Computed values

Task: estimate the PBE0-D4//rev-vdW-DF2 result for solid Ga(C5H7O3)3 (C5H7O3 has SMILES COC(=O)C=C(C)[O-]) (molecular crystal, space group P-1, 2 formula units per primitive cell, hypothetical packing copied from the Al analogue) (remark: the same calculation in rev-vdW-DF2 missed its lab check on differences between like compounds).
Answer: latent heat of sublimation at 298 K 128.1 kJ mol⁻¹

Task: estimate the HSE result for Ge_Y–Ge_Y in cubic Y2O3 [Ia-3, cubic] (charge +1, spin 1/2, on the Y site with 6 O at a mean 2.28 Å and the Y site with 6 O at a mean 2.28 Å, about C1 symmetry, nucleus: O with 1 Ge at 1.82 Å and 2 Y at 2.26 to 2.32 Å, 1.82 Å from the atom with the most spin) (remark: this charge is never the stable one).
Answer: site-projected net spin of p character (PAW sphere) 0.073 electrons

Q: What does HSE06-D3(BJ)//r2SCAN+rVV10 give for the reaction O-SiH(NMe2)(OH)* + H2O → O-SiH(OH)2* + HNMe2 (co-reactant's ligand exchange; following O-H* + SiH(NMe2)3 → O-SiH(NMe2)2* + HNMe2 and then O-SiH(NMe2)2* + H2O → O-SiH(NMe2)(OH)* + HNMe2; the grafted Si is bonded to one O of the surface) on (101) face of α-cristobalite (SiO2) bearing 4.9 single silanols (≡Si–OH) per square nanometre (computational cell spanning 1.63 nm^2) (remark: r2SCAN+rVV10 missed its lab check on barriers; a higher saddle may lie on the way; the by-product is still bonded)?
A: The back-reaction barrier from the surface-bound products is 0.25 eV.

Task: estimate the TASK on r2SCAN geometries result for Mo_Zn-doped Zn2SnO4 (P4122) at 12.5% site fraction, 3.1×10²¹ Mo/cm³ (ordered neutral dopants, site CN = 6 (O neighbors), undoped-host lattice (r2SCAN), w/o SOC) (remark: not checked against measurements).
Answer: E_F − E_C (undoped host with the same number of electrons in jellium) 1.843 eV

Task: estimate the LDA result for ZrO2:(Sr,Ta) in the polar Pca2₁ phase, on 3.12% and 6.25% of cation sites respectively (σ = 0, Zr29Ta2SrO64 SQS (one configuration), homogeneous P reversal through Pbcm, O anions traversing the metal planes) (remark: the same calculation in r2SCAN+rVV10 missed its lab check; real films switch at far lower fields).
Answer: intrinsic switching field from the maximum slope of the energy path, forward 15.5 MV/cm and intrinsic coercive field for backward switching, from the steepest slope of the energy path 15.8 MV/cm

Q: What does ωB97M-V//ωB97X-D3(BJ) give for the reactant complex of the gas-phase ligand exchange Ni(acac)2 + AlH(CH3)2 → NiH(acac) + Al(acac)(CH3)2 (triplet; acac: acetylacetonate) (remark: not checked against measurements; a ground state's spin is unsure)?
A: The enthalpy relative to the separated reactants at 298 K is -121.0 kJ mol⁻¹.

Q: What does HSE06 on r2SCAN+rVV10 geometries give for a bilayer of PtSSe (Se-Pt-S from the bottom) on H-MoTe2 in AbA BaC stacking (stacking written from the bottom layer up, anion sites capitalized, lattice mismatch fully accommodated by strain) (remark: not checked against measurements)?
A: The VBM at K relative to the vacuum level above is -6.108 eV, the layer-resolved VBM weight (layer 1, numbered bottom to top) is 100 %, the layer-resolved VBM weight (layer 2, numbered bottom to top) is 0.00 %, the CBM at 0.73 of Γ→K vs. vacuum (top surface) is -4.738 eV, the layer-resolved CBM weight (layer 1, numbered bottom to top) is 13 % and the layer-resolved CBM weight (layer 2, numbered bottom to top) is 87 %.

Task: estimate the DD-PBE0 on HSE06 geometries result for the Be_Al defect in alpha-Al2O3 [R-3c, rhombohedral] (0 charge state, S = 1/2, symmetry close to C1).
Answer: spin population summed over all Al atoms -0.02 electrons, spin population summed over all Be atoms 0.00 electrons and spin population summed over all O atoms 1.02 electrons

Task: estimate the HSE06-D3(BJ)//r2SCAN+rVV10 result for the ligand transfer F* + AlH(CH3)2 → H* + AlF(CH3)2, which hands H to a top Zr atom (originally bonded to 5 F and 3 O) on surface-fluorinated monoclinic ZrO2(-111) (F coverage: 18.0 atoms/nm²) (in-plane supercell area: 1.33 nm2) (remark: not checked against measurements; the product has a lower form; the starting site has a lower form; the surface is metastable, as it has a lower form).
Answer: ΔE_rxn (separated reactants → separated products) 0.48 eV and product desorption energy 1.89 eV

Task: estimate the r2SCAN-D4//rev-vdW-DF2 result for solid C4ClF10Sb (SMILES FC(F)(F)[C](F)(F)[Sb]([Cl])[C](F)(F)C(F)(F)F) (molecular solid, space group: P21/c, formula units per primitive cell: 4) (remark: the same calculation in rev-vdW-DF2 missed its lab check on differences between like compounds; the crystal's bond lengths may be wrong, to judge by measurements).
Answer: sublimation energy excluding zero-point and thermal contributions 73.1 kJ mol⁻¹, latent heat of sublimation at 298 K 68.5 kJ mol⁻¹ and D4 dispersion correction to the static sublimation energy 40.4 kJ mol⁻¹

Task: estimate the rev-vdW-DF2//r2SCAN+rVV10 result for a neutral Te atom on As's site in clean GaAs (111)A substrate with the (2×2) surface structure (1.66 nm² simulation cell) (remark: r2SCAN+rVV10 missed its lab check; may include the trapping of the dopant's carrier).
Answer: energy change on moving the atom from the sixth atomic layer to a fourfold second-layer site, negative if favourable -0.18 eV, sixth-to-second-layer segregation energy for the threefold site, negative if favorable -0.38 eV and segregation energy from the sixth to the fourth atomic layer, negative if favourable -0.15 eV

Q: What does RPBE on rescaled r2SCAN geometries give for a substrate-free layer, 0.76 nm thick, parallel to the (111) plane of cubic CoSi [P2_13, cubic] (12-layer film with dissimilar terminations: Co on top, cut 0.71 Å above the Si layer below it, 3 Cl/nm² adsorbed as an ordered layer on the top surface) (remark: functionals differ widely on its moments)?
A: The highest atom-resolved magnetic moment is 0.72 μB, the lowest site magnetic moment (largest moment taken as positive) is -0.34 μB and the sum of local magnetic moments per 25-atom cell is 4.37 μB.

Task: estimate the r2SCAN+rVV10 result for Ca-Hf co-doped wurtzite Al0.67Sc0.33N with 4.17% Ca and 4.17% Hf on the cation sites (zero stress, one Al28Sc16Hf2Ca2N48 special quasirandom structure (SQS), single-domain).
Answer: clamped-ion piezoelectric stress constant e33 -0.50 C m⁻², relaxed-ion minus clamped-ion piezoelectric constant e33 3.08 C m⁻² and C33 (clamped-ion) 348 GPa

Q: What does r2SCAN+rVV10 give for Zr(NMe2)4 adsorbed on hydroxylated monoclinic HfO2(001), with 7.6 bridging OH per nm² (undissociated, 0.95 molecules/nm²) (remark: at best metastable, as a reacted form is lower in r2SCAN+rVV10)?
A: The substrate deformation energy E_def,sub is 1.53 eV, the molecular deformation energy on adsorption is 2.56 eV, the E_int between the deformed adsorbate and surface is -6.52 eV and the nonlocal vdW term of the adsorption energy is -1.22 eV.

Q: What does LAK on r2SCAN geometries give for an O atom (bonded to 2 In and 2 Zn; 3.16 Å from the defect) at interstitial H (charge -1; as H on metal; nearest metals Zn at 1.7 Å, In at 1.9 Å, In at 2.7 Å, In at 3.1 Å and In at 3.2 Å) in amorphous In-Zn oxide (In:Zn = 2:1) (remark: such values missed their lab check; a learned potential made the glass; usually not the lowest form at this charge; the sign means little, as η is near 1)?
A: The ¹⁷O quadrupole coupling C_Q (eQV_zz/h) is 1.94 MHz.

Task: estimate the HSE06 ΔSCF on r2SCAN+rVV10 geometries result for a surface O atom (bonded to 3 Cu, and to Si of the adsorbate; 0.1 Å above the adsorbate-free surface's top heavy atom) beside reacted SiCl4 (split into Cl3Si (on Cu and O) and Cl (on Cu)) on pristine Cu2O(111) (adsorbate coverage of 0.81 per nm²) (remark: its lab check passed, but had no case like this; another termination may be more stable; the surface is metastable, as it has a lower form; includes a rearrangement of the slab; other products may be lower).
Answer: binding energy E_b of the oxygen 1s level with respect to the vacuum level of the surface without adsorbates (calibrated to one measured line) 537.35 eV and O 1s CLS relative to the substrate component 1.68 eV